Calculated properties

[PBEsol] Al3CuZn2Sm6 (Cmmm, No. 65): average distance between Cu and its 8 nearest neighbours = 3.085 angstrom